DFT results

Crystal  Functional  Distance to the nearest O atom (at the easiest hop's saddle) [Å]  Height above the clean surface's outermost atom (at the easiest hop's saddle) [Å]  Bader charge (at the easiest hop's saddle) [e]  Magnitude of its Hirshfeld spin moment (at the easiest hop's saddle) [μB]
Al/m-HfO₂(-111) (single adatom, clean surface)  r²SCAN+rVV10  2.13  0.87  0.51  0.32
single Hf_ad on clean Al₂O₃(0001) (α phase)  r²SCAN+rVV10  1.99  1.55  0.83  0.61